DFT results

Q: What does r2SCAN give for the Ca6Au5(112) surface (space group Immm)?
A: The work function Φ is 2.82 eV.

Task: estimate the r2SCAN result for Sm2RuSi (space group Amm2).
Answer: volumetric mass density 7.76 g/cc, E_hull (compound itself excluded from the hull) 61 meV per atom and density of states at the Fermi level 0.41 per eV per atom

Q: What does HSE06+D3 give for AlGeSe (space group R-3m)?
A: The net spin moment is 0.00 μB/atom.

Q: What does the study of a defect (r2SCAN+rVV10, against HSE06's band edges) give for Zn on Al's site in Al2Te2Se (space group Cmc21)?
A: The mid-gap defect formation energy in the most favourable chemical-potential limit is -0.03 eV.

Q: What does r2SCAN+rVV10 give for Mg2ZrTe4 (space group Cmmm)?
A: The K_0 is 39 GPa.

Q: What does the study of adsorption in HSE06 (starting from r2SCAN's structures) give for the (010) surface of Y2Te3 (space group Fddd)?
A: The HSE06 ΔE_ads(O) is 0.50 eV, the HSE06 ΔE_ads(S) is -0.17 eV and the E_ads(O) − E_ads(S) (HSE06) is 0.67 eV.

Task: estimate the HSE06+D3 result for Cs8TaNbAs2S6 (space group R3).
Answer: theoretical direct band gap 2.68 eV, bandgap calculated with spin–orbit coupling (SOC) 2.61 eV, volumetric mass density 4.21 g/cc and E_hull (compound itself excluded from the hull) 72 meV per atom

Q: What does r2SCAN+rVV10 give for NaBi2 (space group P-42_1m)?
A: The mean atomic volume is 34.4 Å3/atom.